DFT results

| compound | case | method | remark | (+1/0) charge transition level above the a-Al2O3 VBM [eV] |
|---|---|---|---|---|
| interstitial O near the interface of amorphous Al2O3 on amorphous SiO2 | 5.5 Å into the amorphous Al2O3 from interface 2, bonded to 1 O at charge +2, bonded to 2 Al at charge -2 | r2SCAN | one site in one model; the glass itself may hold the carrier; includes a wider rearrangement of the stack; not converged with the cell's size; the same calculation in HSE06 missed its lab check | 0.74 |